First-principles data

cubic PtPd6Ag in Fm-3m, cadmium replacing palladium, 1 out of 24 by DFT (PBEsol) → density of states within about 0.4 eV of the Fermi level 1.270 states/eV per atom
tetragonal Sr8PtBi5 in I-4, neutral interstitial nitrogen, 28-atom simulation cell by HSE06 hybrid DFT → density of states within about 0.4 eV of the Fermi level 0.129 states/eV per atom
Ni3In in Pm-3m, Pt substituting for Ni, 1 in 24 by r2SCAN meta-GGA → density of states within about 0.4 eV of the Fermi level 0.734 states/eV per atom, spin polarisation near the Fermi level -51.07 %, net spin moment of the cell 7.165 μB, largest spin moment on one atom 0.377 μB
tetragonal YTaAl in P4/nmm, neutral aluminum vacancy, 24-atom simulation cell by DFT (PBEsol) → density of states within about 0.4 eV of the Fermi level 0.996 states/eV per atom
tetragonal ScIr2NiB in P4/mmm, neutral boron vacancy, 30-atom simulation cell by HSE06 hybrid DFT → density of states within about 0.4 eV of the Fermi level 0.435 states/eV per atom
monoclinic LaPt3B in Pm, neutral platinum vacancy (12-fold site), 30-atom simulation cell by HSE06 hybrid DFT → density of states within about 0.4 eV of the Fermi level 0.188 states/eV per atom
rhombohedral TiBiAl2O6 in R3, neutral oxygen vacancy (site 2 of 2), 40-atom simulation cell by r2SCAN meta-GGA (remark: doubtful: the cells may differ in a second way, such as a distortion that only some of them made, so their differences needn't come from the stated change) → density of states within about 0.4 eV of the Fermi level 0.058 states/eV per atom
orthorhombic TiPtSi2 in Pmn2_1 by DFT (PBEsol) → density of states within about 0.4 eV of the Fermi level 0.488 states/eV per atom
monoclinic ordered SnS0.75Se0.25Te in Cm, neutral tin vacancy (site 3 of 3), 48-atom simulation cell by r2SCAN+SOC → density of states within about 0.4 eV of the Fermi level 0.249 states/eV per atom
Ca5MgZn2 in Fmmm by SG4 → density of states within about 0.4 eV of the Fermi level 0.964 states/eV per atom
tetragonal CaZrIr4Si4 in P4/mmm, platinum replacing iridium, 1 out of 12 by BEEF-vdW → density of states within about 0.4 eV of the Fermi level 0.319 states/eV per atom
tetragonal SrIr2GaSn in P4/nmm, neutral interstitial carbon, 30-atom simulation cell by DFT-LDA → density of states within about 0.4 eV of the Fermi level 0.466 states/eV per atom
rhombohedral CoPdO3 in R-3, neutral interstitial cobalt, 40-atom simulation cell by SCAN → density of states within about 0.4 eV of the Fermi level 0.662 states/eV per atom
La2AgGa10 in C2/m, Zn substituting for Ga (site 1 of 4), 1 in 40 by r2SCAN+D3(BJ)-ATM → density of states within about 0.4 eV of the Fermi level 0.267 states/eV per atom
ScTeS in Cmcm by r2SCAN meta-GGA → density of states within about 0.4 eV of the Fermi level 0.265 states/eV per atom
tetragonal Y5IrZn4 in P4/mmm by vdW-DF2 → density of states within about 0.4 eV of the Fermi level 0.786 states/eV per atom
HfAu in Pmma by HSE06 hybrid DFT (remark: doubtful: it relaxed to a cell whose proportions differ from the given one's by over 8%) → density of states within about 0.4 eV of the Fermi level 0.780 states/eV per atom
rhombohedral Hf4Zr2TiN7 in R3m by vdW-DF3-opt1 → density of states within about 0.4 eV of the Fermi level 0.339 states/eV per atom
hexagonal niobium(IV) sulfide in P-6m2 by optB88-vdW → density of states within about 0.4 eV of the Fermi level 0.733 states/eV per atom
orthorhombic Hf2Cu2GeSiBiSb in I2_12_12_1 by DFT-LDA → density of states within about 0.4 eV of the Fermi level 0.277 states/eV per atom
orthorhombic Sc5SbBi4 in Immm, neutral bismuth vacancy (site 1 of 2), 30-atom simulation cell by HSE06 hybrid DFT → density of states within about 0.4 eV of the Fermi level 0.204 states/eV per atom
tetragonal Ag2CuAlSe4 in I-4, neutral interstitial oxygen, 32-atom simulation cell by r2SCAN+D3(BJ)-ATM → density of states within about 0.4 eV of the Fermi level 0.617 states/eV per atom
Co in Fm-3m, Hf substituting for Co, 12.5% Hf by r2SCAN+SOC → density of states within about 0.4 eV of the Fermi level 0.599 states/eV per atom, net spin moment of the cell 10.56 μB, largest spin moment on one atom 2.015 μB, largest orbital moment on one atom, in size 0.076 μB
MnAl12 in Im-3, Li substituting for Mn, 1 in 4 by HSE06 hybrid DFT → density of states within about 0.4 eV of the Fermi level 0.286 states/eV per atom